Calculations on a neutral Pt monovacancy (VPt) in PtCu6 (space group #148) (28-atom cell, Cu-rich) with MACE-MPA-0 (machine-learned potential) yield a formation energy of 1.2 eV.
Calculations on a neutral vanadium monovacancy (v(V)) (next to 6 S) in W2V2S7Se (space group #156) (36-atom cell, from the pure elements) with MACE-MPA-0 (machine-learned potential) (remark: doubtful: it includes the strain energy of another functional's geometry) yield a formation energy of 4.9 eV.
With DFT-LDA, we obtain for a neutral Cd vacancy in OsCd2C6N6 (space group P-31m) (30-atom cell, from the pure elements) (remark: doubtful: it includes the strain energy of another functional's geometry) a formation energy of 5.5 eV.
Calculations on neutral Zn on the As site (ZnAs) in GdZnAsO (space group #129) (32-atom cell, from the pure elements) with DFT (r2SCAN) (remark: doubtful) yield a formation energy of 2.6 eV.
With DFT (r2SCAN), we obtain for a neutral Te monovacancy (VTe) (site 1 of 3) in Hg6SSe2Te3 (space group #1) (36-atom cell, from the pure elements) (remark: doubtful: it includes the strain energy of another functional's geometry) a formation energy of 1.2 eV.
Calculations on a neutral Mg monovacancy (VMg) (site 2 of 2) in Mg3Y2Si3N8 (space group #6) (32-atom cell, from the pure elements) with hybrid DFT (HSE06) (remark: doubtful: it includes the strain energy of another functional's geometry) yield a formation energy of 5.0 eV.
Calculations on a neutral O self-interstitial (O(i)) in ScIn2GaO6 (space group #8) (30-atom cell, from the pure elements) with LAK (remark: doubtful: it includes the strain energy of another functional's geometry) yield a formation energy of 1.3 eV.
With PET-MAD-S 1.6 (machine-learned potential), we obtain for neutral N at an interstitial site (N(i)) in HfZrAsP (space group #160) (28-atom cell, from the pure elements) a formation energy of 0.3 eV.
With hybrid DFT (HSE06), we obtain for neutral Pt on the Au site (PtAu) in Y3Pt2Au3 (space group #157) (24-atom cell, from the pure elements) (remark: doubtful: it includes the strain energy of another functional's geometry) a formation energy of -0.6 eV.
Calculations on a neutral C self-interstitial (C(i)) in NbW3Mo2C3 (space group #156) (36-atom cell, from the pure elements) with DFT (PBEsol) yield a formation energy of 0.7 eV.
With r2SCAN+rVV10, we obtain for a neutral O monovacancy (VO) (next to 2 Ru) in LiBa3Ru2O9 (space group #164) (30-atom cell, from the pure elements) a formation energy of 3.2 eV.
Calculations on neutral B on the As site (BAs) (next to 2 Ga and 2 In) in InGa4BAs6 (space group #115) (24-atom cell, from the pure elements) with DFT (PBEsol) yield a formation energy of 2.3 eV.
Calculations on neutral Ga on the As site (GaAs) (site 1 of 2) in Ga3As2Sb (space group #146) (24-atom cell, from the pure elements) with WC yield a formation energy of 1.6 eV.
Calculations on a neutral Ca vacancy in Ca2MgPt4Al3 (space group P-4m2) (40-atom cell, from the pure elements) with BEEF-vdW (remark: doubtful: it includes the strain energy of another functional's geometry) yield a formation energy of 2.7 eV.
Calculations on neutral H at an interstitial site (H(i)) in TaW2B4 (space group #71) (35-atom cell, from the pure elements) with r2SCAN+SOC yield a formation energy of 1.8 eV.
With DFT (PBEsol), we obtain for a neutral Rh monovacancy (VRh) in Ru3RhAl4 (space group #139) (40-atom cell, from the pure elements) a formation energy of 2.8 eV.
Calculations on neutral Mg on the Ge site (MgGe) in Mg2ScGe (space group #123) (32-atom cell, from the pure elements) with DFT (PBEsol) yield a formation energy of 1.7 eV.
With mBEEF, we obtain for a neutral Sr monovacancy (VSr) (site 4 of 5) in Sr14CaMg (space group #123) (32-atom cell, from the pure elements) (remark: doubtful: it includes the strain energy of another functional's geometry) a formation energy of 1.2 eV.
Calculations on a neutral Zn monovacancy (VZn) in La2Rh3ZnSi4 (space group #115) (40-atom cell, from the pure elements) with SevenNet-0 (machine-learned potential) yield a formation energy of 0.7 eV.
Calculations on a neutral Mg interstitial in MgNi2AsO6 (space group R3) (40-atom cell, from the pure elements) with DFT (PBEsol) yield a formation energy of -1.7 eV.
Calculations on a neutral Ir vacancy (next to 4 Ir, 4 W and 4 Zn) in W2Ir3Zn (space group P4/mmm) (24-atom cell, from the pure elements) with optPBE-vdW (remark: doubtful: it includes the strain energy of another functional's geometry) yield a formation energy of 2.0 eV.
With DFT (r2SCAN), we obtain for a neutral Sn self-interstitial (Sn(i)) in Ba4SrSn3O12 (space group #229) (40-atom cell, from the pure elements) (remark: doubtful: it includes the strain energy of another functional's geometry) a formation energy of -2.0 eV.
With SCAN, we obtain for a neutral O monovacancy (VO) (site 3 of 4) in Mg4SnSiO8 (space group #156) (42-atom cell, from the pure elements) (remark: doubtful: it includes the strain energy of another functional's geometry) a formation energy of 6.7 eV.
With hybrid DFT (HSE06), we obtain for a neutral O monovacancy (VO) in KHO (space group #14) (24-atom cell, from the pure elements) a formation energy of 3.8 eV.
Calculations on a neutral Rb monovacancy (VRb) (site 1 of 3) in CsRb3Cd2Sn2 (space group #6) (32-atom cell, from the pure elements) with r2SCAN+D3(BJ)-ATM yield a formation energy of 1.3 eV.
Calculations on neutral S on the Sb site (SSb) (next to 3 S and 3 Te) in Ge2Sb4S3Te5 (space group #8) (42-atom cell, from the pure elements) with rev-vdW-DF2 (remark: doubtful: it includes the strain energy of another functional's geometry) yield a formation energy of 1.3 eV.
With hybrid DFT (HSE06), we obtain for neutral Al on the Ga site (AlGa) (next to 1 As and 3 P) in Ga3Al5P4As4 (space group #160) (48-atom cell, from the pure elements) (remark: doubtful: it includes the strain energy of another functional's geometry) a formation energy of -0.4 eV.
Calculations on neutral vanadium on the W site (next to 4 S and 2 Se) in W3VS7Se (space group #6) (24-atom cell, from the pure elements) with MACE-MPA-0 (machine-learned potential) (remark: doubtful: it includes the strain energy of another functional's geometry) yield a formation energy of -0.1 eV.
With optPBE-vdW, we obtain for neutral Al on the vanadium site (Al(V)) in VCo9Al2 (space group #123) (48-atom cell, from the pure elements) (remark: doubtful: it includes the strain energy of another functional's geometry) a formation energy of 0.1 eV.
Calculations on a neutral Y monovacancy (VY) in YRhPt2 (space group #123) (32-atom cell, from the pure elements) with DFT (r2SCAN) yield a formation energy of 5.3 eV.
Calculations on a neutral La monovacancy (VLa) in CaLaAgSe3 (space group #63) (36-atom cell, from the pure elements) with r2SCAN+D3(BJ)-ATM (remark: doubtful: it includes the strain energy of another functional's geometry) yield a formation energy of 8.4 eV.
With DFT (PBEsol), we obtain for neutral La on the Ni site (LaNi) (site 1 of 5) in LaScNi10 (space group #47) (24-atom cell, from the pure elements) a formation energy of 1.5 eV.